Computed values

amorphous oxide with a metal composition of In:Ga:Zn = 1:1:2, O atom (bonded to 1 In and 3 Zn; 3.12 Å from the defect) at an O vacancy (charge +2; the missing O was bonded to 1 In and 3 Zn; nearest metals In at 2.1 Å, Zn at 2.3 Å, Zn at 2.5 Å, Zn at 2.8 Å and Ga at 3.4 Å)
functional: DFT-r2SCAN
remark: such values missed their lab check; a learned potential made the glass
NQCC C_Q for ¹⁷O: 1.57 MHz
asymmetry parameter η of the electric field gradient tensor: 0.59

amorphous indium gallium oxide with an atomic In:Ga ratio of 1:5, O atom (bonded to 1 In and 2 Ga; 3.23 Å from the defect) at an O vacancy holding one H (charge -1; as H on metal; the missing O was bonded to 3 Ga; nearest metals Ga at 2.1 Å, Ga at 2.2 Å, Ga at 2.3 Å, Ga at 3.1 Å and Ga at 3.7 Å)
functional: DFT-r2SCAN
remark: such values missed their lab check; a learned potential made the glass; metals trap two of the electrons, and in HSE06 such forms are almost never as stable as charge +1; includes a lasting rearrangement of the glass
NQCC C_Q for ¹⁷O: 3.50 MHz
asymmetry parameter η of the electric field gradient tensor: 0.56

amorphous indium zinc oxide with an atomic In:Zn ratio of 1:3, O atom (bonded to 4 Zn at 1.94 to 2.01 Å), melt-quench model no. 3, without defects
functional: LAK on r2SCAN geometries
remark: such values missed their lab check; a learned potential made the glass
NQCC C_Q for ¹⁷O: 1.73 MHz

non-crystalline InGaZnO₄ formed by cooling at 270 kelvin per picosecond, O atom (bonded to 1 In, 1 Ga and 1 Zn; 2.77 Å from the defect) at an O vacancy holding one H (charge +1; as H on metal; the missing O was bonded to 1 In, 1 Ga and 2 Zn; nearest metals Ga at 1.9 Å, Zn at 2.0 Å, In at 2.1 Å, Zn at 2.6 Å and Ga at 3.5 Å)
functional: DFT-r2SCAN
remark: such values missed their lab check; a learned potential made the glass; the sign means little, as η is near 1
NQCC C_Q for ¹⁷O: 4.57 MHz
asymmetry parameter η of the electric field gradient tensor: 0.96

amorphous In-Ga-Zn oxide (In:Ga:Zn = 3:1:2), O atom (bonded to 3 In and 1 Zn; 3.80 Å from the defect) at interstitial H (charge -1; as H on metal; nearest metals Zn at 1.8 Å, In at 1.9 Å, In at 2.8 Å, Zn at 3.1 Å and Ga at 3.3 Å)
functional: DFT-r2SCAN
remark: such values missed their lab check; a learned potential made the glass; usually not the lowest form at this charge; the sign means little, as η is near 1
NQCC C_Q for ¹⁷O: 1.18 MHz
asymmetry parameter η of the electric field gradient tensor: 0.94

amorphous oxide with a metal composition of In:Ga:Zn = 3:2:1, O atom (bonded to 3 In; to 4 In without the defect; 2.91 Å from the defect) at interstitial H (charge -1; as a hydroxyl; nearest metals Ga at 2.3 Å, Zn at 2.5 Å, Ga at 2.6 Å, In at 2.8 Å and In at 2.8 Å)
functional: HSE06 on r2SCAN geometries
remark: such values missed their lab check; a learned potential made the glass; metals trap two of the electrons, and in HSE06 such forms are almost never as stable as charge +1; includes a lasting rearrangement of the glass
NQCC C_Q for ¹⁷O: 5.62 MHz

Ga₂O₃ in the amorphous state, O atom (bonded to 3 Ga; 2.38 Å from the defect) at an O vacancy holding two H (charge 0; as two H on metals; the missing O was bonded to 3 Ga; nearest metals Ga at 1.8 Å, Ga at 1.8 Å, Ga at 2.5 Å, Ga at 3.1 Å and Ga at 3.5 Å)
functional: HSE06 on r2SCAN geometries
remark: such values missed their lab check; a learned potential made the glass
NQCC C_Q for ¹⁷O: 7.04 MHz

amorphous Ga-Zn oxide (Ga:Zn = 1:1), O atom (bonded to 2 Ga and 1 Zn; 3.85 Å from the defect) at interstitial H (charge +1; as a hydroxyl; nearest metals Ga at 2.4 Å, Ga at 2.5 Å, Ga at 2.5 Å, Zn at 2.6 Å and Zn at 2.7 Å)
functional: DFT-r2SCAN
remark: such values missed their lab check; a learned potential made the glass
NQCC C_Q for ¹⁷O: 5.91 MHz
asymmetry parameter η of the electric field gradient tensor: 0.61

amorphous indium gallium oxide with an atomic In:Ga ratio of 3:1, O atom (bonded to 3 In; 3.35 Å from the defect) at an O vacancy holding one H (charge -1; as H on metal; the missing O was bonded to 3 In and 1 Ga; nearest metals Ga at 1.6 Å, In at 2.3 Å, In at 2.6 Å, In at 3.0 Å and In at 3.6 Å)
functional: DFT-r2SCAN
remark: such values missed their lab check; a learned potential made the glass; it may ionize in a larger cell; metals trap two of the electrons, and in HSE06 such forms are almost never as stable as charge +1
NQCC C_Q for ¹⁷O: 3.92 MHz
asymmetry parameter η of the electric field gradient tensor: 0.77

amorphous In-Ga-Zn oxide (In:Ga:Zn = 1:3:6), O atom (bonded to 1 In and 2 Ga; 3.02 Å from the defect) at an O vacancy (charge 0; the missing O was bonded to 1 Ga and 2 Zn; nearest metals Zn at 1.6 Å, Ga at 1.6 Å, Zn at 2.2 Å, Zn at 2.6 Å and Ga at 3.3 Å)
functional: HSE06 on r2SCAN geometries
remark: such values missed their lab check; a learned potential made the glass
NQCC C_Q for ¹⁷O: 5.01 MHz

amorphous oxide with a metal composition of In:Ga:Zn = 1:1:4, O atom (bonded to 1 In, 1 Ga and 1 Zn; 3.50 Å from the defect) at an O vacancy (charge 0; the missing O was bonded to 4 Zn; nearest metals Zn at 1.5 Å, Zn at 1.8 Å, Zn at 1.9 Å, Zn at 2.8 Å and Zn at 3.3 Å)
functional: LAK on r2SCAN geometries
remark: such values missed their lab check; a learned potential made the glass; the sign means little, as η is near 1
NQCC C_Q for ¹⁷O: 3.91 MHz

amorphous In-Ga-Zn oxide (In:Ga:Zn = 2:1:1), O atom (bonded to 3 In and 1 Ga at 1.87 to 2.53 Å), defect-free, quenched sample 2
functional: HSE06 on r2SCAN geometries
remark: such values missed their lab check; a learned potential made the glass
NQCC C_Q for ¹⁷O: 2.64 MHz

amorphous In-Ga-Zn oxide (In:Ga:Zn = 2:1:2), O atom (bonded to 3 In and 1 Zn; 2.75 Å from the defect) at an O vacancy (charge 0; the missing O was bonded to 1 In, 1 Ga and 1 Zn; nearest metals Ga at 1.6 Å, Zn at 1.6 Å, In at 2.0 Å, In at 3.5 Å and Ga at 3.6 Å)
functional: DFT-r2SCAN
remark: such values missed their lab check; a learned potential made the glass
NQCC C_Q for ¹⁷O: 2.09 MHz
asymmetry parameter η of the electric field gradient tensor: 0.52

amorphous oxide with a metal composition of In:Ga:Zn = 5:1:3, O atom (bonded to 3 In and 1 Zn; 3.20 Å from the defect) at an O vacancy (charge +2; the missing O was bonded to 2 In and 1 Zn; nearest metals Zn at 2.2 Å, In at 2.3 Å, In at 2.7 Å, Zn at 3.2 Å and In at 3.3 Å)
functional: DFT-r2SCAN
remark: such values missed their lab check; a learned potential made the glass
NQCC C_Q for ¹⁷O: 2.33 MHz
asymmetry parameter η of the electric field gradient tensor: 0.35

amorphous oxide with a metal composition of In:Ga:Zn = 4:2:3, O atom (bonded to 2 In, 1 Ga and 1 Zn; 3.36 Å from the defect) at interstitial H (charge +1; as a hydroxyl; nearest metals Zn at 2.5 Å, Zn at 2.7 Å, Zn at 2.8 Å, In at 2.9 Å and Ga at 3.6 Å)
functional: LAK on r2SCAN geometries
remark: such values missed their lab check; a learned potential made the glass
NQCC C_Q for ¹⁷O: 1.37 MHz

amorphous oxide with a metal composition of In:Ga:Zn = 1:3:2, O atom (bonded to 1 In and 2 Ga; 3.15 Å from the defect) at an O vacancy holding two H (charge +2; as one H on metal and a hydroxyl; the missing O was bonded to 2 In and 1 Ga; nearest metals Ga at 1.9 Å, In at 2.1 Å, In at 2.2 Å, Ga at 3.2 Å and Ga at 3.2 Å)
functional: DFT-r2SCAN
remark: such values missed their lab check; a learned potential made the glass
NQCC C_Q for ¹⁷O: 5.55 MHz
asymmetry parameter η of the electric field gradient tensor: 0.10